Computed values

Formula	Theory	Swelling with the Li, against the emptied crystal [%]	Mean voltage for removing all the Li [V]	Mean binding energy of the Li [eV per atom]	Mean voltage of taking out all its Li [V]
tavorite lithium iron sulfate fluoride	r2SCAN+U	7.3	3.50	3.50	3.50